Calculations on an MFM capacitor at V = 0 (film: Pca21 ZrO2 (111), both electrodes: Ru (0001)) (6 cation planes thick, hcp Ru strained to fit the film, abrupt single-domain model, polarization counted from cubic fluorite, with 1 O removed for each outermost cation at its top interface, at the top electrode) with RPBE on r2SCAN+rVV10 geometries (remark: the same calculation in r2SCAN+rVV10 missed its lab check; includes any change in the interface's bonding) yield a change in the electron barrier on polarization switching (pointing away from the electrode minus toward it) of 0.19 eV.
Calculations on the TiN/o-ZrO2/TiN stack in short circuit ((001)-oriented Pca2_1 film, Ti-terminated (111) electrodes) (8 cation planes thick, rock-salt TiN strained to fit the film, abrupt single-domain model, polarization counted from cubic fluorite, with 1/2 O added and 1/2 H added for each outermost cation at its top interface, at the top electrode) with TASK on r2SCAN+rVV10 geometries (remark: the same calculation in r2SCAN+rVV10 missed its lab check; a band edge is near the Fermi level in r2SCAN+rVV10, so carriers may spill into the film; electrons in the film probably pin an interface's barrier; includes any change in the interface's bonding) yield a change in the electron barrier on polarization switching (pointing away from the electrode minus toward it) of 0.17 eV.
With RPBE on r2SCAN+rVV10 geometries, we obtain for a shorted capacitor of polar (Pca21) Hf0.5Zr0.5O2 (001) between Mo(110) electrodes (8 cation planes thick, ordered alloy, bcc Mo strained to fit the film, abrupt single-domain model, polarization counted from cubic fluorite, with Nb in place of the metal of the electrode's first plane at its top interface, at the bottom electrode) (remark: the same calculation in r2SCAN+rVV10 missed its lab check; includes any change in the interface's bonding) a change in the electron barrier on polarization switching (pointing away from the electrode minus toward it) of -0.07 eV.
With LDA on r2SCAN+rVV10 geometries, we obtain for a short-circuited MoN(0001)/Al0.86Sc0.14N(0001)/MoN(0001) capacitor with a wurtzite film and N-terminated electrodes (t = 8 cation layers, ordered zigzag chains of minority cations, MoN (NiAs type) strained to film, monodomain, abrupt interfaces) (remark: the same calculation in r2SCAN+rVV10 missed its lab check; an electrode reconstructed; sensitive to spin; includes any change in the interface's bonding) a change in the electron barrier on polarization switching (pointing away from the electrode minus toward it) of -0.66 eV.
Calculations on the TiN/o-Hf0.5Zr0.5O2/TiN stack in short circuit ((001)-oriented Pca2_1 film, Ti-terminated (111) electrodes) (8 cation planes thick, ordered alloy, rock-salt TiN strained to fit the film, abrupt single-domain model, polarization counted from cubic fluorite, with Pt in place of the metal of the electrode's first plane at its top interface, at the top electrode) with PBEsol with a finer k-mesh on r2SCAN+rVV10 geometries (remark: the same calculation in r2SCAN+rVV10 missed its lab check; an electrode reconstructed; includes any change in the interface's bonding) yield a change in the electron barrier on polarization switching (pointing away from the electrode minus toward it) of -0.20 eV.
Calculations on an MFM capacitor at V = 0 (film: Pca21 ZrO2 (001), both electrodes: Mo (110)) (8 cation planes thick, bcc Mo strained to fit the film, abrupt single-domain model, polarization counted from cubic fluorite, with 1/2 H added for each outermost cation at its top interface, at the bottom electrode) with r2SCAN+rVV10 (remark: this method missed its lab check; includes any change in the interface's bonding) yield a change in the electron barrier on polarization switching (pointing away from the electrode minus toward it) of 0.02 eV and an effective screening length of 0.002 Å.
Calculations on a shorted thin-film capacitor of wurtzite-structured Al0.86B0.14N(0001) with N-terminated VN(111) as top and bottom electrodes (film thickness 8 cation layers, ordered zigzag chains of the minor cation, B1-VN constrained to the film's in-plane lattice, one domain) with LDA on r2SCAN+rVV10 geometries (remark: the same calculation in r2SCAN+rVV10 missed its lab check; an electrode reconstructed; an interface reacted; sensitive to spin; includes any change in the interface's bonding) yield a change in the electron barrier on polarization switching (pointing away from the electrode minus toward it) of 0.19 eV.
With PBEsol on r2SCAN+rVV10 geometries, we obtain for a short-circuited Ru(0001)/wurtzite AlN(0001)/Ru(0001) capacitor (8 cation planes thick, hcp Ru strained to fit the film, abrupt single-domain model, with 1/3 H added for each outermost cation at its top interface, at the top electrode) (remark: the same calculation in r2SCAN+rVV10 missed its lab check; sensitive to the k-mesh; includes any change in the interface's bonding) a change in the electron barrier on polarization switching (pointing away from the electrode minus toward it) of -0.05 eV.